HSE06 hybrid DFT gives the Gd2S3-type yttrium oxide(001) surface (19.2 Å thick film) a mean distance to the nearest neighbour of 2.212 Å, a distance between the film's outermost nuclei of 18.03 Å and a shortest distance between two atoms of 2.070 Å.
TASK gives the (001) face of yttrium silver selenide YAgSe<sub>2</sub> [P-42<sub>1</sub>m] (4.3 Å thick film) an electron affinity of 2.52 eV.
HSE06 hybrid DFT predicts that a neutral C vacancy (site 2 of 2) in Nb2CN [P3m1] (32-atom cell) has a density of states within about 0.4 eV of the Fermi level of 0.320 states/eV per atom.
r2SCAN meta-GGA predicts that the calcium zinc tungsten oxide CaZnW<sub>2</sub>O<sub>8</sub> [I-4] has a volume of 12.0 Å³ per atom.
r2SCAN meta-GGA gives tin substituting for indium in a sheet of In<sub>2</sub>Po<sub>5</sub> (sublattice concentration 1/10) a work function of 4.17 eV.
r2SCAN+SOC gives a neutral carbon antisite on the sulfur site in Hf<sub>4</sub>C<sub>3</sub>S [P6<sub>3</sub>/mmc] (periodic cell with 48 atoms) a density of states within about 0.4 eV of the Fermi level of 0.181 states/eV per atom.
r2SCAN meta-GGA predicts that fluorine substituting for nitrogen in copper nitride [Pm-3m] (sublattice concentration 1/8) has a lattice constant a of 3.760 Å, a mean distance from the doped site to its 6 nearest neighbours of 2.526 Å and a change in volume per atom of -2.250 %.
HSE06 hybrid DFT gives Cs2NaYCl6 [Fm-3m] a calculated widest gap near the Fermi level of 6.571 eV and a calculated gap between filled and empty levels of 6.571 eV.
DFT (PBEsol) gives the (11-20) surface of Cd2ZnSSe2 [P3m1] (6.2 Å film) a calculated band gap of 1.71 eV.
DFT (PBEsol) predicts that the (10-10) face of WNi<sub>2</sub> intermetallic [P6/mmm] (3.5 Å thick film) has a surface energy of 3.16 J/m².
HSE06 hybrid DFT predicts that ScTaO4 [P21/c] has a calculated widest gap near the Fermi level of 4.132 eV and a calculated gap between filled and empty levels of 4.132 eV.
DFT (PBEsol) gives the neutral indium vacancy in lanthanum indium oxide La<sub>6</sub>In<sub>2</sub>O [Fm-3m] (periodic cell with 36 atoms) a density of states within about 0.4 eV of the Fermi level of 1.212 states/eV per atom.
BLYP predicts that the K<sub>2</sub>N<sub>2</sub>F(010) surface [C2/m] (5.7 Å thick film) has a work function of 0.87 eV.
DFT (PBEsol) predicts that nickel substituting for ruthenium (site 4 of 5) in Ru<sub>5</sub>Co<sub>7</sub> intermetallic [P3m1] (Ni doping level: 20%) has a density of states within about 0.4 eV of the Fermi level of 1.186 states/eV per atom, a spin polarisation near the Fermi level of -16.20 %, a net spin moment of the cell of 9.274 μB and a largest spin moment on one atom of 1.668 μB.
rev-vdW-DF2 predicts that a neutral S vacancy (next to 1 Pt and 2 Sn) in a sheet of TaSnPtS6 (27-atom cell, from the pure elements) (remark: doubtful: it includes the strain energy of another functional's geometry) has a formation energy of 0.30 eV.
DFT (PBEsol) predicts that Rb<sub>2</sub>MgZnAu<sub>2</sub>Te<sub>4</sub> [C222] has a volume of 32.5 Å³ per atom.